DFT results

r²SCAN run on Ru2Re3O12 [Cmm2] finished: energy of formation = -1.47 eV per atom